First-principles data

r2SCAN + SOC gives AgBr6K2Y (space group P21/c) a r2SCAN gap with the coupling of 3.61 eV.

r2SCAN+rVV10 predicts that BrCrSe (space group P3m1) has a mean electron mass of 0.96 electron masses.

DFT-r2SCAN gives Ag8BiCa3 (space group R3m) an interband ε2 (3 eV) of 7.1 and an interband ε2 (5 eV) of 4.0.

DFT-r2SCAN gives BaGe3Ni (space group Cmcm) an elastic constant (C11) of 130 GPa, an elastic constant (C12) of 49.8 GPa, an elastic constant (C13) of 31.9 GPa, an elastic constant (C22) of 123 GPa, an elastic constant (C23) of 50.1 GPa and an elastic constant (C33) of 125 GPa.

r2SCAN+U predicts that CrO4Ru (space group Cmmm) has an interband ε2 (3 eV) of 3.7 and an interband ε2 (5 eV) of 4.4.

DFT-r2SCAN gives B6Be5Li8O18 (space group P-1) a mean electron mass of 0.68 electron masses.

DFT-r2SCAN gives YFeSn3 (space group Amm2) a net moment of 0.00 μB per atom.

DFT-r2SCAN gives Ce2MoN6Ta (space group P21/c) a field gradient Vzz (Ta) of -6.94 ×10²¹ V/m², a field gradient's asymmetry (Ta) of 0.74, a quadrupole coupling size (Ta) of 532 MHz, a highest NQR line (Ta) of 107 MHz, a field gradient Vzz (Mo) of -4.42 ×10²¹ V/m² and a field gradient's asymmetry (Mo) of 0.27.

DFT-r2SCAN gives ScTiSb (space group P4/nmm) a plasma frequency of 1.90 eV, a rms Fermi velocity of 1.93 ×10⁵ m/s, a resistivity times mean free path of 28.3 ×10⁻¹⁶ Ω m², a lowest plasma frequency of 1.66 eV, a highest plasma frequency of 2.01 eV and a resistivity times mean free path along best axis of 24.8 ×10⁻¹⁶ Ω m².

r2SCAN shifted to the HSE06 gap gives Ag3CeCs2F12 (space group C2) a calculated onset above band gap of 0.09 eV, an onset of direct absorption at 10 per μm of 2.67 eV, a direct absorption at 589 nm of 0.00 per μm and an efficiency of an ideal solar cell 0.5 μm thick by direct absorption of 9.2 %.

DFT-r2SCAN gives GaLiNa2P2 (space group Cmce) a distance to the next valence band of 0.06 eV.

r2SCAN+rVV10 predicts that C14H12BBrN2O2 (space group C2/m) has a quadrupole coupling size (O) of 5.82 MHz, a highest NQR line (O) of 1.74 MHz, a field gradient Vzz (N) of -8.23 ×10²¹ V/m², a field gradient's asymmetry (N) of 0.18, a quadrupole coupling size (N) of 4.07 MHz and a highest NQR line (N) of 3.23 MHz.

DFT-r2SCAN predicts that MnPd2V (space group P4/mmm) has a permittivity at 633 nm (ε1) of 10 and a permittivity at 633 nm (ε2) of 32.

DFT-r2SCAN predicts that InPd14Ti (space group P4/mmm) has an energy of formation of -0.30 eV per atom.

DFT-r2SCAN predicts that Ga4RhSr (space group Cmcm) has a nearest neighbours (Rh–Ga) of 2.44 Å, a nearest neighbours (Ga–Ga) of 2.63 Å and a nearest neighbours (Sr–Ga) of 3.09 Å.

DFT-r2SCAN gives BaCu3S3 (space group R-3) a permittivity at 633 nm (ε1) of 5.6 and a permittivity at 633 nm (ε2) of 0.90.